Computed values

1. BaCaZnP₂ (Cmc2₁): r2SCAN+rVV10 magnetic moment 0.0 μB/atom
2. Ru₃Si (Fm3̄m): r²SCAN magnetic moment 0.8 μB/atom
3. Bi₄AsTe₇ (P3̄m1): rev-vdW-DF2 magnetic moment 0.0 μB/atom
4. SrReN₃ (Pbcm): r2SCAN+rVV10 magnetic moment 0.0 μB/atom